Simulation summary

crystal, symmetry, case, lab value, functional, result
In1 S1 Se2 Y1, -, ultrathin sheet, -, PBEsol, lattice parameter a 3.978 Å; thickness between the outermost atoms 6.278 Å
Ga1 S1 Sb1 Se2, -, ultrathin sheet, -, PBEsol, lattice parameter a 3.811 Å; mean nearest-neighbour (NN) spacing 2.613 Å; thickness between the outermost atoms 6.288 Å; mean S–neighbor distance (3 nearest neighbors) 2.634 Å
S5 Sb4 Se1, P2_1/m, -, -, PBEsol, lattice parameter a 10.95 Å; b-axis length 3.851 Å; unit-cell parameter c 11.43 Å
Na2Al2SiGe, P4mm, "Ti substituting for Na (next to 4 Al, 4 Ge, 4 Na and 1 Si), 1 in 8", -, PBE, lattice parameter a 4.163 Å; unit-cell parameter c 7.399 Å; mean dopant-site bond length (CN = 13) 3.234 Å; per-atom volume change ΔV/V0 -0.119 %
Si1 Sn1, P3m1, -, -, PBEsol, lattice parameter a 4.200 Å; unit-cell parameter c 10.51 Å
Mo1 S2 Se2 W1, Pm, "point defect P_S (site 2 of 4), 1 in 8", -, r2SCAN+D3(BJ), lattice parameter a 5.623 Å; b-axis length 3.247 Å; unit-cell parameter c 12.54 Å; mean dopant-site bond length (CN = 3) 2.409 Å; per-atom volume change ΔV/V0 -0.647 %
orthorhombic BaTiO3, -, "point defect Sb_Ti, 1 in 6", -, PBEsol, lattice parameter a 4.000 Å; b-axis length 5.673 Å; unit-cell parameter c 5.677 Å; mean dopant-site bond length (CN = 6) 1.997 Å; per-atom volume change ΔV/V0 0.267 %
Ag1 In1 Na1 Y1, P4mm, -, -, PBE, lattice parameter a 3.623 Å; unit-cell parameter c 7.752 Å; ρ_calc 5.461 g cm⁻³; mean nearest-neighbour (NN) spacing 3.158 Å; minimum nearest-neighbour distance 3.099 Å
Al3 C4 O4 V3, Pm, -, -, PBE, lattice parameter a 7.555 Å; b-axis length 3.262 Å; unit-cell parameter c 7.828 Å
hexagonal ZnIn2S4, P6_3mc, "point defect Fe_Zn, 1 in 6", -, r2SCAN+D3(BJ), lattice parameter a 3.875 Å; unit-cell parameter c 24.48 Å; mean dopant-site bond length (CN = 4) 2.317 Å; per-atom volume change ΔV/V0 0.230 %
Ge1 O4 Si1, Cmmm, -, -, PBEsol, lattice parameter a 6.062 Å; b-axis length 6.129 Å; unit-cell parameter c 2.785 Å; ρ_calc 5.286 g cm⁻³; mean nearest-neighbour (NN) spacing 1.809 Å; mean Ge–neighbor distance (6 nearest neighbors) 1.881 Å
Al1 O3 Y1, R-3c, -, "Al1 O3 Y1 (Pnma): density = 5.37 g/cm³ (298 K, Ce-activated)", PBEsol, lattice parameter a 5.261 Å; unit-cell parameter c 12.61 Å; ρ_calc 5.405 g cm⁻³; mean nearest-neighbour (NN) spacing 1.957 Å; minimum nearest-neighbour distance 1.890 Å
Bi2 La1 Li1, P4/nmm, -, -, PBEsol, lattice parameter a 4.525 Å; unit-cell parameter c 10.62 Å; ρ_calc 8.611 g cm⁻³; mean nearest-neighbour (NN) spacing 3.055 Å; minimum nearest-neighbour distance 2.836 Å
Co2 Ni1 Si6, P-3m1, "point defect Zn_Ni, 1 in 4", -, PBEsol, lattice parameter a 3.785 Å; unit-cell parameter c 9.292 Å; mean dopant-site bond length (CN = 8) 2.448 Å; per-atom volume change ΔV/V0 1.672 %
Fe1 Pt1 Si4, R-3m, -, -, PBEsol, lattice parameter a 3.794 Å; ρ_calc 7.124 g cm⁻³; mean nearest-neighbour (NN) spacing 2.308 Å; minimum nearest-neighbour distance 2.243 Å
Al1 Si2 Sn1 Y2, C2/m, -, -, PBEsol, lattice parameter a 10.07 Å; b-axis length 4.151 Å; unit-cell parameter c 5.894 Å; ρ_calc 5.119 g cm⁻³; mean nearest-neighbour (NN) spacing 2.771 Å; conventional-cell β 92.19 deg
Bi1 Sb1 Te3, -, "point defect S_Te (next to 1 Bi and 2 Sb) in a sheet, 1 in 12", -, PBE, lattice parameter a 4.328 Å; b-axis length 7.533 Å; thickness between the outermost atoms 7.568 Å; mean dopant-site bond length (CN = 3) 2.755 Å; per-atom area change ΔA/A0 -1.431 %
Hf1 Ir1 Si2, Pmn2_1, "point defect Ga_Si (next to 3 Hf, 4 Ir and 3 Si), 1 in 16", -, PBE, lattice parameter a 4.037 Å; b-axis length 5.798 Å; unit-cell parameter c 5.282 Å; mean dopant-site bond length (CN = 10) 2.701 Å; per-atom volume change ΔV/V0 0.404 %
Co6 Ge6 Zr1, P-31m, -, -, PBE, lattice parameter a 5.066 Å; unit-cell parameter c 7.771 Å
In1 O3 Sc1, P3m1, -, -, r2SCAN, lattice parameter a 3.383 Å; unit-cell parameter c 5.963 Å; ρ_calc 5.836 g cm⁻³; mean nearest-neighbour (NN) spacing 2.120 Å; minimum nearest-neighbour distance 2.001 Å
S1 Se1 Zn2, P3m1, -, -, PBE, lattice parameter a 3.942 Å; unit-cell parameter c 6.475 Å; ρ_calc 4.608 g cm⁻³; mean nearest-neighbour (NN) spacing 2.388 Å; minimum nearest-neighbour distance 2.356 Å
F2 H1 In1, P4/mmm, "point defect O_F, 25% O", -, PBE, lattice parameter a 4.281 Å; unit-cell parameter c 3.742 Å; mean dopant-site bond length (CN = 2) 2.138 Å; per-atom volume change ΔV/V0 1.511 %
ScAl2N3, P6_3mc, "Sc-site Hg, 1-in-6 replacement", -, PBEsol, lattice parameter a 3.211 Å; unit-cell parameter c 15.76 Å; mean dopant-site bond length (CN = 4) 2.199 Å; per-atom volume change ΔV/V0 0.720 %
rock-salt ScN, Fm-3m, -, a = 4.502 Å (rocksalt), PBE, lattice parameter a 4.510 Å